{"formula": "Ca3BN3(110)", "sg": "P4/mmm", "case": "10.0 Å film", "xc": "GGA-PBE", "remark": "doubtful: it includes the strain energy of another functional's geometry", "surface energy [J/m²]": 0.65}
{"formula": "hexagonal gadolinia(0001)", "sg": "P-3m1", "case": "11.7 Å film", "xc": "GGA-PBE", "remark": "doubtful: it includes the strain energy of another functional's geometry", "surface energy [J/m²]": 0.63}
{"formula": "alpha-quartz germania(0001)", "case": "11.2 Å film", "xc": "PET-OMAD-S+D3(BJ) (machine-learned potential)", "surface energy [J/m²]": 1.22}
{"formula": "C11b PdTi2(100)", "case": "6.2 Å film", "xc": "MEAM (force field)", "surface energy [J/m²]": 2.79}
{"formula": "TiIn intermetallic", "sg": "P4/mmm", "case": "(110) surface, 8.4 Å film", "xc": "GGA-PBE", "remark": "doubtful: it includes the strain energy of another functional's geometry", "surface energy [J/m²]": 1.16}
{"formula": "ScVAl2", "sg": "Pmmm", "case": "(110) surface, 9.1 Å film", "xc": "r²SCAN", "remark": "doubtful: it includes the strain energy of another functional's geometry", "surface energy [J/m²]": 1.49}
{"formula": "CoNi6", "sg": "C2/m", "case": "(100) surface, 5.0 Å film", "xc": "r²SCAN", "remark": "doubtful: it includes the strain energy of another functional's geometry", "surface energy [J/m²]": 2.47}
{"formula": "zinc silicon nitride(11-20)", "sg": "R3m", "case": "6.1 Å film", "xc": "LDA", "surface energy [J/m²]": 1.49}
{"formula": "Ga3As2Sb", "sg": "P3m1", "case": "(11-20) surface, 8.2 Å film", "xc": "GGA-PBEsol", "surface energy [J/m²]": 0.57}
{"formula": "AuIn4 intermetallic", "sg": "Ccce", "case": "(001) surface, 9.6 Å film", "xc": "PBE+D3(BJ)", "remark": "doubtful: it includes the strain energy of another functional's geometry", "surface energy [J/m²]": 0.86}
{"formula": "wurtzite magnesium telluride(11-20)", "case": "11.4 Å film", "xc": "r²SCAN+rVV10", "remark": "doubtful: it includes the strain energy of another functional's geometry", "surface energy [J/m²]": 0.44}
{"formula": "pyrite-type osmium disulfide(001)", "case": "5.6 Å film", "xc": "r²SCAN", "surface energy [J/m²]": 1.48}